DFT results

[MACE-MPA-0 (machine-learned potential)] Hg4TeSSe2 (Pm): shear modulus (Hill average) = 12.74 GPa, Young's modulus (Hill average) = 34.49 GPa, Poisson's ratio (Hill average) = 0.353, longitudinal speed of sound in a polycrystal = 2.763 km/s, transverse speed of sound in a polycrystal = 1.316 km/s, elastic Debye temperature = 139.4 K
[GGA-PBE] Mg2Zn3O5 (R3m): formation energy = -1.92 eV per atom
[GGA-PBEsol] ScBN2 (P3m1), on the lattice of InBN2: mean distance to the nearest neighbour = 1.711 Å, mean distance from the Sc site to its 4 nearest neighbours = 2.042 Å
[r2SCAN+D3(BJ)] AlB5N4P2 (Amm2) (remark: doubtful: it includes the strain energy of another functional's geometry): formation energy = -0.49 eV per atom